We ran r²SCAN on IrY$_3$O$_6$ (space group R$\bar{3}$, no. 148) (calculated at 300 K) and found that its lattice thermal conductivity along the a axis within a single 100 nm grain is 5.4 W/(m·K), its b-axis κ$_{ph}$ within one 100 nm crystallite is 5.4 W/(m·K) and its lattice thermal conductivity along the c axis within a single 100 nm grain is 4.0 W/(m·K).
When ReDy$_3$O$_7$ (space group C222$_1$, no. 20) (calculated at 300 K) is calculated with r²SCAN, the lattice thermal conductivity along the a axis within a single 100 nm grain is 1.8 W/(m·K), the b-axis κ$_{ph}$ within one 100 nm crystallite is 2.1 W/(m·K) and the lattice thermal conductivity along the c axis within a single 100 nm grain is 2.9 W/(m·K).
When InCd$_2$CuS$_4$ (space group I$\bar{4}$2m, no. 121) (calculated at 300 K) is calculated with r²SCAN, the lattice thermal conductivity along the a axis within a single 100 nm grain is 3.4 W/(m·K), the b-axis κ$_{ph}$ within one 100 nm crystallite is 3.4 W/(m·K) and the lattice thermal conductivity along the c axis within a single 100 nm grain is 3.2 W/(m·K).
When α-dicerium trisulfide (space group Pnma, no. 62) (calculated at 600 K) is calculated with r²SCAN, the lattice thermal conductivity along the a axis within a single 100 nm grain is 0.93 W/(m·K), the b-axis κ$_{ph}$ within one 100 nm crystallite is 1.5 W/(m·K) and the lattice thermal conductivity along the c axis within a single 100 nm grain is 0.85 W/(m·K).
When NiPtGeO6 (space group P-31c) (at 300 K) is calculated with r²SCAN+U (remark: metallic, and in good metals electrons carry most of the heat; the lattice part leaves out scattering by electrons, so may be too high), the lattice thermal conductivity along the a axis within a single 100 nm grain is 8.3 W/(m·K), the b-axis κ$_{ph}$ within one 100 nm crystallite is 8.3 W/(m·K) and the lattice thermal conductivity along the c axis within a single 100 nm grain is 4.6 W/(m·K).
We ran r²SCAN on DyTaO4 (space group C2/c) (at 300 K) and found that its lattice thermal conductivity along the a axis within a single 100 nm grain is 5.0 W/(m·K), its b-axis κ$_{ph}$ within one 100 nm crystallite is 3.1 W/(m·K) and its lattice thermal conductivity along the c axis within a single 100 nm grain is 4.9 W/(m·K).
We ran r²SCAN on distrontium titanate (space group P2$_1$/c, no. 14) (calculated at 300 K) and found that its lattice thermal conductivity along the a axis within a single 100 nm grain is 1.5 W/(m·K), its b-axis κ$_{ph}$ within one 100 nm crystallite is 2.0 W/(m·K) and its lattice thermal conductivity along the c axis within a single 100 nm grain is 1.5 W/(m·K).
When SnSc$_2$MgO$_6$ (space group R3, no. 146) (calculated at 600 K) is calculated with r²SCAN, the lattice thermal conductivity along the a axis within a single 100 nm grain is 3.7 W/(m·K), the b-axis κ$_{ph}$ within one 100 nm crystallite is 3.7 W/(m·K) and the lattice thermal conductivity along the c axis within a single 100 nm grain is 3.5 W/(m·K).